Simulation summary

[DFT (PBEsol)] isolated Cu adatom at an Sn-alloyed A-type step edge on Cu(111) (Sn in alternate edge sites) (remark: the same calculation in r2SCAN+rVV10 missed its lab check on metal adatoms; the adatom is metastable, as it's lower once it enters or rearranges the surface; the added element's arrangement is assumed): adsorption energy at the step's foot, from the free atom (negative if bound) = -3.730 eV
[DFT (PBEsol)] a single Rh adatom at a B step (with a triangular microfacet), with Sb in every second site of its edge, of Rh(111) (remark: the same calculation in r2SCAN+rVV10 missed its lab check on metal adatoms; the adatom is metastable, as it's lower once it enters or rearranges the surface; the added element's arrangement is assumed): adsorption energy at the step's foot, from the free atom (negative if bound) = -5.776 eV
[RPBE] lone Ir adatom at an A-type step edge on the Ir(111) surface (remark: the same calculation in r2SCAN+rVV10 missed its lab check on metal adatoms): adsorption energy at the step's foot, from the free atom (negative if bound) = -6.171 eV
[r2SCAN+rVV10] single Ni atom adsorbed at an A-type, square-microfaceted step of Ru(0001) (remark: this method missed its lab check on metal adatoms; the slab's magnetism may be an artefact): adsorption energy at the step's foot, from the free atom (negative if bound) = -4.949 eV
[DFT (PBEsol)] a single Ta adatom at a close-packed step of Mo(110) (remark: the same calculation in r2SCAN+rVV10 missed its lab check on metal adatoms): adsorption energy at the step's foot, from the free atom (negative if bound) = -8.618 eV
[r2SCAN+rVV10] isolated Ru adatom at the B-type step (triangular microfacet) on Pt(111) (remark: this method missed its lab check on metal adatoms; the slab's magnetism may be an artefact): adsorption energy at the step's foot, from the free atom (negative if bound) = -5.619 eV